{"formula": "Zn2MgSTe2", "sg": "No. 44", "xc": "DFT (PBEsol)", "highest zone-centre vibration of the computed cell [cm⁻¹]": 328.7}
{"formula": "GaIn3As2NSb", "sg": "No. 8", "xc": "SevenNet-0 (machine-learned potential)", "highest zone-centre vibration of the computed cell [cm⁻¹]": 426.2}
{"formula": "Ti3ReNi2", "sg": "P4/mmm", "xc": "SevenNet-l3i5 (machine-learned potential)", "remark": "doubtful: it relaxed to a cell whose proportions differ from the given one's by over 8%", "highest zone-centre vibration of the computed cell [cm⁻¹]": 236.8}
{"formula": "Bi4S4Br2ICl", "sg": "Fmm2", "xc": "rev-vdW-DF2", "highest zone-centre vibration of the computed cell [cm⁻¹]": 263.9}